Calculated properties

compound & system & method & remark & A_iso(69Ga) of the atom with the highest spin population, q = +1 [MHz] \\
\hline
V_O near the a-SiO2/β-Ga2O3(010) interface & 0.8 Å into the β-Ga2O3 from interface 1, at a site bonded to 2 Ga + 1 Si & DFT-HSE06 & one site in one model; this method missed its lab check & 2449.4 \\